CdPH [Ama2] was studied in r2SCAN shifted to the HSE06 gap, where its n_a(589 nm) equals 3.38, its refractive index along the b axis at 589 nm equals 3.33 and its refractive index along the c axis at 589 nm equals 3.34.

Within r2SCAN shifted to the HSE06 gap, ZnV2O6 [Pbcn] is found to have a n_a(589 nm) of 2.83, a refractive index along the b axis at 589 nm of 2.56 and a refractive index along the c axis at 589 nm of 2.76.

Fr4NpF10 [I4/m] was studied in r2SCAN shifted to the HSE06 gap, where its ordinary index n_o at 589 nm (E ⊥ c) equals 1.50 and its refractive index along the c axis at 589 nm equals 1.37.

La4MgTi3O12 (lanthanum magnesium titanium oxide) [P-1] was studied in r2SCAN+U shifted to the HSE06 gap, where its refractive index along the c axis at 589 nm equals 1.38, its n(589 nm) at 43° from the a axis equals 2.12 and its n (λ = 589 nm, E at 43° to b) equals 2.53.

Within r2SCAN shifted to the HSE06 gap, Y2H4Se [R-3m] is found to have an ordinary index n_o at 589 nm (E ⊥ c) of 3.06 and a refractive index along the c axis at 589 nm of 2.72.

Within r2SCAN shifted to the HSE06 gap, GdO2 [C2/m] is found to have a principal refractive index at 589 nm (axis inclined 42° to c) of 1.96, a refractive index along the b axis at 589 nm of 1.96 and a n(589 nm) at 34° from the a axis of 2.09.

Within r2SCAN+rVV10 shifted to the HSE06 gap, BaCaMgSb2 (barium calcium magnesium antimonide) [Cmc21] is found to have a n_a(589 nm) of 4.20, a refractive index along the b axis at 589 nm of 4.29 and a refractive index along the c axis at 589 nm of 3.74.

C24H30O18P6Tb2 [P-1] was studied in r2SCAN+rVV10 shifted to the HSE06 gap, where its principal refractive index at 589 nm (axis inclined 27° to c) equals 1.62, its n (λ = 589 nm, E at 54° to b) equals 1.72 and its refractive index at 589 nm in another direction 54° from the b axis equals 1.83.

Within r2SCAN shifted to the HSE06 gap, Tl2PbPu3O12 (thallium lead plutonium oxide) [C2] is found to have a principal refractive index at 589 nm (axis inclined 24° to c) of 2.44, a refractive index along the b axis at 589 nm of 2.50 and a n(589 nm) at 51° from the a axis of 2.60.

Within r2SCAN+rVV10 shifted to the HSE06 gap, K2TlInSe4 (potassium thallium indium selenide) [I-4] is found to have an ordinary index n_o at 589 nm (E ⊥ c) of 2.79 and a refractive index along the c axis at 589 nm of 2.55.

Within r2SCAN+rVV10 shifted to the HSE06 gap, C16H11FO4 [P-1] is found to have a n (λ = 589 nm, E at 41° to b) of 1.65, a principal refractive index at 589 nm (axis inclined 20° to c) of 1.95 and a n(589 nm) at 36° from the a axis of 2.22.

Within r2SCAN shifted to the HSE06 gap + SOC, HfAt2O7 [Cmcm] is found to have a n_a(589 nm) of 2.12, a refractive index along the b axis at 589 nm of 2.74 and a refractive index along the c axis at 589 nm of 2.36.